Calculated properties

SiOCH modeled as methylated amorphous SiO2 with 2.8 Si-CH3 and 1.4 OH groups per nm², following O-H* + MoF6 → O-MoF5* + HF, H2 adsorbed, lateral cell area 1.45 nm², under 10 Pa of gas
functional: transition-state theory on ωB97M-V//r2SCAN+rVV10
remark: not checked against measurements; one patch of a glass that a learned potential made; the slab may have a lower form
log10 of the equilibrium site occupancy (fraction of sites) by the intact molecule at 250 °C, neglecting reactions: -7.0